DFT results

When C11b Cr2Al in I4/mmm is calculated with DFT-PBE, the electronic DOS in a window of about ±0.2 eV centered on the Fermi energy is 0.884 states/eV per atom and the average v_F is 2.616 10⁵ m/s.
When the (0001) facet of hcp rhodium metal (10.8 Å film) is calculated with DFT-PBEsol, the electronic DOS in a window of about ±0.2 eV centered on the Fermi energy is 1.673 states/eV per atom.
We ran DFT (r2SCAN) on the (010) facet of Nb3TiO8 in Cmmm (6.9 Å film) and found that its electronic DOS in a window of about ±0.2 eV centered on the Fermi energy is 0.655 states/eV per atom.
When the (11-20) surface of BaZrPI in R3m (8.1 Å film) is calculated with DFT-PBE, the electronic DOS in a window of about ±0.2 eV centered on the Fermi energy is 0.634 states/eV per atom.
When the (001) surface of MnSe2 in Pa-3 (8.7 Å film) is calculated with DFT-PBEsol (remark: not the ground state), the electronic DOS in a window of about ±0.2 eV centered on the Fermi energy is 0.617 states/eV per atom, the spin polarisation near the Fermi level is -55.55 % and the largest on-site spin moment is 2.974 μB.
When MoPtS3Se in Pm is calculated with DFT (LDA), the electronic DOS in a window of about ±0.2 eV centered on the Fermi energy is 0.352 states/eV per atom and the largest on-site spin moment is 0.000 μB.
We ran DFT (LDA) on Sb4As3Br3 in C2/m and found that its electronic DOS in a window of about ±0.2 eV centered on the Fermi energy is 0.150 states/eV per atom.
We ran LDA+U on a nanosheet of SnCuO2 in P4mm (3 layers) (remark: doubtful) and found that its electronic DOS in a window of about ±0.2 eV centered on the Fermi energy is 0.485 states/eV per atom.
When the (010) facet of Ni5CuAl6 in Cmmm (18.3 Å film) is calculated with r2SCAN+rVV10, the electronic DOS in a window of about ±0.2 eV centered on the Fermi energy is 0.407 states/eV per atom.
When a sheet of TiGePTe2 in R3m (2 layers) is calculated with DFT (LDA), the electronic DOS in a window of about ±0.2 eV centered on the Fermi energy is 0.439 states/eV per atom.
We ran r2SCAN+SOC on the (11-20) facet of alpha-molybdenum diboride in P6/mmm (10.6 Å film) and found that its electronic DOS in a window of about ±0.2 eV centered on the Fermi energy is 0.477 states/eV per atom.
We ran DFT (r2SCAN) on the (100) surface of Nb3V in Pmma (6.4 Å film) and found that its electronic DOS in a window of about ±0.2 eV centered on the Fermi energy is 1.599 states/eV per atom.